Calculated properties

HSE06 on r2SCAN+rVV10 geometries run on antipolar orthorhombic (Pbca) HfO₂ co-doped with 6.25 cat.% Sc and 3.12 cat.% W, relaxed lattice parameters and positions (zero stress), one Hf₂₉Sc₂WO₆₄ SQS, no configurational averaging (remark: not checked against measurements) finished: energy relative to the polar Pca21 phase = -10.3 meV per formula unit
HSE06-D3//r2SCAN+rVV10 run on GeH4 adsorbed on bare wurtzite ZnO(10-10), coverage 0.75 per nm², intact (remark: not checked against measurements; at best metastable, as a reacted form is lower in r2SCAN+rVV10) finished: adsorption energy (negative if bound) = -0.54 eV
HSE06 on r2SCAN geometries run on a-GaZnO (Ga:Zn = 1:2), O atom (bonded to 1 Ga and 2 Zn; 3.66 Å from the defect) at an O vacancy (charge 0; the missing O was bonded to 2 Ga and 1 Zn; nearest metals Zn at 1.5 Å, Ga at 1.9 Å, Ga at 2.4 Å, Zn at 3.2 Å and Zn at 3.4 Å) (remark: such values missed their lab check; a learned potential made the glass) finished: quadrupole coupling C_Q of ¹⁷O = 5.51 MHz
r2SCAN run on Al₃Sc in Pm-3m, no. 221, L1₂, sheared along [1-10] on (110), normal and other shear stresses relaxed finished: shortest Al-Al distance (among the unstrained crystal's neighbours, at the highest stress) = 2.79 Å, longest Al-Al distance (among the unstrained crystal's neighbours, at the highest stress) = 3.06 Å, shortest Al-Sc distance (among the unstrained crystal's neighbours, at the highest stress) = 2.79 Å, longest Al-Sc distance (among the unstrained crystal's neighbours, at the highest stress) = 3.06 Å
ωB97X-D3(BJ) run on gas-phase [Cu(iPr-amd)] + O ⟶ [Cu(CH₃CH(CH₂)NC(CH₃)NCH(CH₃)CH₃)] + OH, iPr-amd: N,N'-diisopropylacetamidinate finished: C-H distance (reacting bond in the first reactant) = 1.10 Å, C-H Mayer bond order (reacting bond in the first reactant) = 0.97, Hirshfeld charge on the Cu in the first reactant = 0.36 e, Hirshfeld charge on the C at the reaction site in the first reactant = -0.13 e
PBEsol run on tetragonal Hf₀.₅Zr₀.₅O₂ (P42/nmc) with anion-sublattice substitution of 3.12% N and 3.12% F, relaxed lattice parameters and positions (zero stress), one Hf₁₆Zr₁₆O₆₀N₂F₂ SQS, no configurational averaging (remark: not checked against measurements; the tetragonal cell is distorted, and is tetragonal only on average) finished: mean optical permittivity = 5.36
HSE06-D3(BJ)//r2SCAN+rVV10 run on SiO₂(101) (α-cristobalite, 4.9 single silanols/nm²), reaction O-GaMe2* + OH → O-GaMe(CH2)* + H2O (hydrogen abstraction by a radical; following O-H* + GaMe3 → O-GaMe2* + CH4; the grafted Ga is bonded to one O and one OH of the surface), 1.63 nm² supercell (remark: not checked against measurements; no other adsorption site was searched) finished: adsorption energy before reaction (negative if bound) = -0.54 eV
ωB97X-D3(BJ) run on saddle point for gas-phase formation of Cu(SiCl₂I) from CuI and SiCl₂ by insertion, elementary reaction 2 of 2 in the spin-singlet route finished: Cu-I distance (bond that the reaction breaks) = 2.87 Å, Cu-I Mayer bond order (bond that the reaction breaks) = 0.25, Cu-Si distance (bond that the reaction forms) = 2.20 Å, Cu-Si Mayer bond order (bond that the reaction forms) = 0.98, Si-I distance (bond that the reaction forms) = 2.54 Å, Si-I Mayer bond order (bond that the reaction forms) = 0.92
r2SCAN+rVV10 run on single cobalt adatom at a close-packed step of Pd(100) (remark: the slab's magnetism may be an artefact) finished: energy at the step's foot relative to the terrace = -0.342 eV
r2SCAN run on a-InGaO (In:Ga = 1:1), In atom (bonded to 4 O and 1 H; to 5 O without the defect; 1.84 Å from the defect) at an O vacancy holding one H (charge +1; as H on metal; the missing O was bonded to 1 In and 2 Ga; nearest metals Ga at 1.6 Å, In at 2.1 Å, Ga at 2.1 Å, In at 3.5 Å and Ga at 3.7 Å) (remark: such values missed their lab check, which had only other elements; a learned potential made the glass) finished: quadrupole coupling C_Q of ¹¹⁵In = 247 MHz, field-gradient asymmetry η = 0.30
LAK on r2SCAN geometries run on 4H-SiC (P63mc) with In on 0.781% of the C sites (3.8×10²⁰ cm⁻³), periodic array of neutral dopants, site beside 4 Si (hexagonal), at the undoped r2SCAN lattice, site symmetry 3m, no spin-orbit coupling (remark: not checked against measurements; another form is close in energy, and other methods may prefer it) finished: shift on doping of the lowest level into which the conduction band edge splits (majority spin) = -0.139 eV, spectral weight of the lowest level into which the conduction band edge splits (majority spin) = 24 %, shift on doping of the second-lowest level into which the conduction band edge splits (majority spin) = 0.023 eV, spectral weight of the second-lowest level into which the conduction band edge splits (majority spin) = 66 %
PBEsol run on Ga-Gd co-doped h-BN-like AlN (12.5% Ga, 12.5% Gd of cation sites), constrained to be planar, relaxed lattice parameters and positions (zero stress), one Al₃₆Ga₆Gd₆N₄₈ SQS, no configurational averaging (remark: not checked against measurements) finished: lattice constant a = 3.401 Å, lattice constant c = 4.355 Å
r2SCAN run on SiTi in Pnma, no. 62, zirconium diffusion via vacancies, on the Ti site, paired with a V_Ti, axes b < c < a (remark: not checked against measurements) finished: solute-vacancy binding energy (positive if they attract) = 0.05 eV
RPBE + harmonic transition-state theory on rescaled r2SCAN geometries and vibrations run on RuTi in Pm-3m, no. 221, nitrogen diffusing interstitially, NH₃/H₂ atmosphere at 1 bar per gas, treated as a dilute solid solution with no compound precipitation (remark: not checked against measurements) finished: log10 of the permeability in atoms/(m s) (100 °C) = -10.2, log10 of the permeability in atoms/(m s) (400 °C) = 5.0
r2SCAN+rVV10 run on hydrogen-passivated Ge(100)-2×1 surface with one hydrogen atom on each dimer atom, etch step (*Ge)2(*GeH)GeBr + H2O(g) → (*Ge)2GeBr(OH) + *GeH2 (H2O breaking the Ge-Ge dimer bond), 1.28 nm² surface cell finished: change in the cell's outward dipole (at the transition state, from the surface before the step) = 0.36 e Å, Hirshfeld charge of the reacting O atom (at the transition state) = -0.18 e, Hirshfeld charge of the reacting H atom (at the transition state) = 0.09 e, change in the cell's outward dipole (with the products adsorbed, from the surface before the step) = 0.15 e Å
r2SCAN+rVV10 run on initially clean, unterminated 4H-SiC(11-20) after adsorbing 14.9 nm⁻² of Cl, 1.07 nm² surface cell (remark: a rebuilt layer, which a real surface needn't reach; this method missed its lab check on level shifts) finished: shift of the vacuum level from the unmodified surface (against the potential deep in the slab) = 0.79 eV
rev-vdW-DF2 run on F/Ru(10-11), F coverage 1.5 atoms/nm², lowest-energy site finished: vibrational frequency of F in the fixed host (lowest of three modes) = 111 cm⁻¹, vibrational frequency of F in the fixed host (middle of three modes) = 138 cm⁻¹, vibrational frequency of F in the fixed host (highest of three modes) = 360 cm⁻¹
BEEF-vdW on rev-vdW-DF2 geometries run on bare Al(111) surface, ordered monolayer of the carboxylic acid C13H26O2 (R-COOH → RCOO* + ½ H2, R = dodecyl), packing density 4.84 molecules/nm², 1 per supercell (remark: not checked against measurements; a thicker slab binds a little more weakly) finished: reaction energy per molecule (from the uncoated surface and the gas, negative if favourable) = -2.32 eV
harmonic transition-state theory on RPBE//rev-vdW-DF2 run on CHC* → CH* + C* on the Si/Ti-terminated C54-TiSi₂(131) surface (a < b < c) (remark: the surface itself rearranges) finished: log10 of the backward rate constant in s⁻¹ (300 °C, per site at unit coverages) = 3.0
ωB97X-D3(BJ) run on homogeneous gas-phase silylation step MoCl₅ + Si₂Cl₆ → Mo(SiCl₃)Cl₄ + SiCl₄ finished: Mo-Cl distance (reacting bond in the first reactant) = 2.28 Å, Mo-Cl Mayer bond order (reacting bond in the first reactant) = 1.13, Hirshfeld charge on the Mo in the first reactant = 0.65 e, Si-Si distance (reacting bond in the second reactant) = 2.31 Å, Si-Si Mayer bond order (reacting bond in the second reactant) = 0.90, Hirshfeld charge on the Si at the reaction site in the second reactant = 0.24 e
r2SCAN run on interfacial P replacing Ni in the CSL-matched NiAl(110)/AlN(000-1) interface with N-terminated wurtzite AlN, most energetically favourable site, 1 impurity atom per 0.93 nm², cell matching 8:11, misorientation 12.4°, strain on AlN 3.7%/-2.7% (remark: an idealized interface, with no sites tried inside the AlN) finished: shortest P-Ni distance from the solute = 2.15 Å, shortest P-Al distance from the solute = 2.45 Å, Bader charge of the P solute = -0.77 e, Voronoi volume of the P solute = 13.9 Å³
r2SCAN run on c-Si, Cᵢ–Fᵢ, M_tot = 1 μ_B at q = 0, M_tot = 0 μ_B at q = -1 (remark: such values missed their lab check) finished: emission width at 0 K (electron capture at charge 0) = 0.12 eV, emission width at 0 K (hole capture at charge -1) = 0.13 eV
r2SCAN run on O vacancy occupied by one H in amorphous indium–gallium–tin–zinc oxide with In:Ga:Sn:Zn = 2:1:1:2, 12 electron-trapping sites sampled, Fermi level at the CBM (remark: a learned potential made the glass; not checked against measurements) finished: share of sites whose stable charge is +1 = 100 %
HISS run on silicon vacancy near the interface of SiO₂ with the (001) surface of relaxed Si₀.₇₅Ge₀.₂₅, 1.2 Å into the Si0.75Ge0.25 from interface 1, at a site bonded to 1 Ge + 1 O + 2 Si (remark: one site in one model; includes a wider rearrangement of the stack; its rebonding leaves an atom further out short of a bond; not converged with the cell's size; the same calculation in HSE06 missed its lab check) finished: effective correlation energy U (charge -1) = 0.29 eV
RPBE//r2SCAN+rVV10 run on F adsorbed on clean Rh(111), coverage 24.1 nm⁻², removal of one surface atom as RhF3(g), 0.75 nm² surface cell (remark: not checked against measurements; a rebuilt layer, which a real surface needn't reach; an upper bound; r2SCAN+rVV10's magnetism here may be an artefact) finished: removal energy (at the easiest site found, with any ligands taken from the surface) = 2.20 eV
RPBE//r2SCAN+rVV10 run on β-phase Si₃N₄ (0001) surface functionalized with NH₂ at 6.0 groups/nm² and NH at 6.0 groups/nm², etch step (*N)2(*NH)Si(OH) + H2O(g) + H2O(g) → (*N)(*NH)Si(OH)2 + *NH + H2O(g) (H2O breaking the Si-N back bond (to *N), with a second H2O as the proton's relay), 1.50 nm² surface cell (remark: r2SCAN+rVV10 missed its lab check on barriers; a lower path may exist) finished: activation barrier (from the adsorbed state) = 2.42 eV, transition-state energy (relative to the separated reactants) = 1.98 eV, reverse barrier (from the adsorbed products) = 0.25 eV, overall barrier (largest rise from any state to a later one, desorption included) = 2.42 eV
DD-r2SCAN run on ordered Hf₀.₅Zr₀.₅O₂ in Pc, no. 7, Sb_Hf center, total spin moment of 1 μB in the -2 charge state and 0 μB in the -3 charge state, with a metastable structure in the -3 charge state (remark: one charge is never the lowest (negative U); the same atoms are lower as another defect; the host also self-traps holes; such values missed their lab check) finished: vertical emission energy if radiative (hole capture at charge -3) = 4.14 eV
HISS run on m-HfO₂, In_Hf–Nb_Hf, M_tot = 1 μ_B at q = +1, M_tot = 0 μ_B at q = 0 (remark: the host also self-traps holes; from an extrapolated curve; such barriers missed their lab check, and real ones can be far lower) finished: classical capture barrier from the configuration-coordinate curves (hole capture at charge 0) = 0.04 eV, Marcus capture barrier (hole capture at charge 0) = 0.04 eV
HSE06-D3(BJ)//r2SCAN+rVV10 run on fluorinated α-Al2O3(0001), with 10.2 F per nm², reaction Al* + F* + H2O(g) → Al(OH)* + HF(g) at a top Al atom (originally bonded to 3 F and 3 O), in a rebuilt form of the surface, 1.37 nm² cell (remark: not checked against measurements; the surface has many rebuilt forms, and lower ones may exist) finished: reaction energy of the ligand's uptake = -0.24 eV
rev-vdW-DF2 run on Hf(NH2)CpCl2 adsorbed on Hf/N-terminated HfN(100) finished: longest C-C bond length within the adsorbate = 1.43 Å, longest Hf-Cl bond length within the adsorbate = 2.65 Å, Hf-N bond length within the adsorbate = 2.23 Å
HSE06 run on B1 MgO, B_Mg–V_Mg, charge 0, spin 1/2, about Cs symmetry, nucleus: Mg with 6 O at 2.03 to 2.14 Å, 2.14 Å from the atom with the most spin, mean of 2 alike, the higher in isotropic coupling's size of 2 such (remark: HSE06, which gave the structure, may spread the hole too far; the isotropic part lacks core polarization) finished: isotropic ²⁵Mg hyperfine coupling a = 2.26 MHz, axial ²⁵Mg hyperfine coupling b (A∥ = a + 2b) = -0.23 MHz
ωB97M-V//ωB97X-D3(BJ) run on gas-phase addition MoOCl4 + SiH3N(CH3)2 → Mo(N(CH3)2)(SiH3O)Cl4 finished: Eckart tunneling factor at the highest transition state (100 °C) = 1, Eckart tunneling factor at the highest transition state (200 °C) = 1, Eckart tunneling factor at the highest transition state (300 °C) = 1, Eckart tunneling factor at the highest transition state (400 °C) = 1